First-principles data

HSE06 predicts that tetragonal CsCo<sub>2</sub>P<sub>2</sub> (I4/mmm) has a theoretical band gap of 0.00 eV.
LAK predicts that rhombohedral Zr<sub>2</sub>CN (R-3m) has a theoretical band gap of 0.00 eV.
HISS predicts that paramontroseite vanadium dioxide (+5.4% shear, axes [001] and [100]) (remark: doubtful) has a theoretical band gap of 2.35 eV. Experiment gives unstrained VO2 (phase not stated) a band gap of 0.6 eV (insulating phase).
r2SCAN gives monoclinic ordered In<sub>0.5</sub>Ga<sub>0.5</sub>P<sub>0.25</sub>Sb<sub>0.75</sub> (Cm) (external pressure of 4.5 GPa) a theoretical band gap of 0.73 eV.